Computed values

rev-vdW-DF2 gives Si3H8* → SiH3SiH2* + SiH3* on Cl-precovered (6.9 nm⁻²) Ni/Si-terminated NiSi(111) (1.16 nm² surface supercell) a Si-Si distance in the transition state (breaking bond) of 2.75 Å, a magnitude of the transition state's imaginary frequency (rigid slab) of 91 cm-1, a net Bader charge on the adsorbate in the transition state of 0.11 e and a zero-point correction to the forward barrier of -0.02 eV.